WO3 (P4/nmm), -2% biaxial strain in the (001) plane | DFT-LDA (remark: doubtful) | hole mass (harmonic mean over directions): 1.583 m_e
In2GeSiO7 (Cm), -3% biaxial strain in the (001) plane, other dimensions held | GGA-PBEsol | hole mass (harmonic mean over directions): 1.815 m_e | energy relative to the unstrained cell: 21.59 meV/atom | mean in-plane stress, positive in tension: -9.572 GPa
rhombohedral ScInGa₂O₆ (No. 146), lattice parameters set to ScAl₂InO₆ values | rSCAN (remark: doubtful) | hole mass (harmonic mean over directions): 2.632 m_e
trigonal MgMnTe₂ (No. 156) | DFT-LDA (remark: not the ground state; doubtful: the gap is so narrow that the bands may be inverted) | hole mass (harmonic mean over directions): 0.341 m_e
SnC (P63mc) | GGA-PBEsol | hole mass (harmonic mean over directions): 0.226 m_e
tetragonal ordered Sn₀.₁Si₀.₄Ge₀.₅ (No. 82), under uniaxial strain of +0.5% in the [001] direction | GFN1-xTB (tight binding) | hole mass (harmonic mean over directions): 0.167 m_e | energy relative to the unstrained cell: 0.135 meV/atom | uniaxial stress, positive in tension: 0.358 GPa
TaNb2VO10 (Pm), +1% uniaxial strain along [010] | r²SCAN | hole mass (harmonic mean over directions): 2.592 m_e | energy relative to the unstrained cell: 0.848 meV/atom | uniaxial stress, positive in tension: 2.257 GPa
tetragonal ordered Ge₀.₅Si₂.₅N₄ (No. 82), under uniaxial strain of +1.5% in the [110] direction | DFT-LDA (remark: doubtful) | hole mass (harmonic mean over directions): 1.253 m_e
trigonal LuInGa₂O₆ (No. 164) | r²SCAN | hole mass (harmonic mean over directions): 2.513 m_e | shear modulus (Hill average): 83.41 GPa | Young's modulus (Hill average): 218.9 GPa | elastic constant C11: 288.3 GPa | elastic constant C12: 145.2 GPa
tetragonal ordered ZnS₀.₆Te₀.₄ (No. 119) | GGA-PBE (remark: doubtful) | hole mass (harmonic mean over directions): 0.277 m_e
rhombohedral Ge₅Si₉ (No. 160) | AM05 | hole mass (harmonic mean over directions): 0.165 m_e
tetragonal PbSnTi₂O₆ (No. 123) | DFT-LDA | hole mass (harmonic mean over directions): 0.353 m_e
rhombohedral Li₂TaNbO₆ (No. 146), under uniaxial strain of -1.6% in the [0001] direction | GGA-PBEsol | hole mass (harmonic mean over directions): 1.971 m_e
trigonal Ga₅AlPAs₅ (No. 156), under uniaxial strain of +1% in the [11̄00] direction | GGA-PBE | hole mass (harmonic mean over directions): 0.094 m_e | energy relative to the unstrained cell: 0.722 meV/atom | uniaxial stress, positive in tension: 1.091 GPa
tetragonal ordered InCl₀.₇₅Br₀.₂₅ (No. 123) | GGA-PBEsol (remark: doubtful) | hole mass (harmonic mean over directions): 0.180 m_e
tetragonal BaMgSn₂O₆ (No. 123) | LAK (remark: doubtful) | hole mass (harmonic mean over directions): 1.557 m_e
tetragonal Hf₂ZrSiO₈ (No. 119), biaxially strained by -1.5% in the (001) plane | GGA-PBEsol (remark: doubtful) | hole mass (harmonic mean over directions): 2.588 m_e
Se5Te (C2) | DFT-LDA (remark: doubtful: the gap is so narrow that the bands may be inverted) | hole mass (harmonic mean over directions): 0.178 m_e
monoclinic ordered In₀.₇₅Al₀.₂₅N (No. 6) | PBEsol+D3(BJ) | hole mass (harmonic mean over directions): 0.198 m_e
PbZnSSe (P3m1) | GGA-PBE | hole mass (harmonic mean over directions): 0.730 m_e
rutile TiO2 (P42/mnm), +2.25% shear strain between [100] and [001] | GFN1-xTB (tight binding) | hole mass (harmonic mean over directions): 0.857 m_e | energy relative to the unstrained cell: 1.498 meV/atom | shear stress: 2.303 GPa; vs lab value: unstrained TiO2 (anatase, I41/amd): hole mass = 0.8 m_e
tetragonal Hf₂SnSiO₈ (No. 119) | GGA-PBEsol | hole mass (harmonic mean over directions): 3.011 m_e
monoclinic ordered Zr₀.₅Ti₀.₅O₂ (No. 7), under uniaxial strain of +1.5% in the [100] direction | GGA-PBE (remark: doubtful) | hole mass (harmonic mean over directions): 2.741 m_e
tetragonal SrAl₂HfO₆ (No. 123) | WC | hole mass (harmonic mean over directions): 0.826 m_e